DFT results

monoclinic Ca8Ni3Pt (Pm) (-0.8% uniaxial strain along [001]) was studied in HSE06, where its DOS within ~0.4 eV of EF equals 0.474 states/eV per atom.

Within r2SCAN, La2Cu2O5 (Pbam) (+2.4% biaxial strain in the (001) plane) is found to have a DOS within ~0.4 eV of EF of 0.244 states/eV per atom, an E_strain of 10.27 meV per atom and a mean in-plane stress (negative in compression) of 5.102 GPa.

tetragonal Zr3TaPt4Pd8 (I4/mmm) was studied in r2SCAN, where its DOS within ~0.4 eV of EF equals 0.753 states/eV per atom.

orthorhombic CaCdCu4O6 (Pmm2) was studied in WC, where its DOS within ~0.4 eV of EF equals 0.293 states/eV per atom.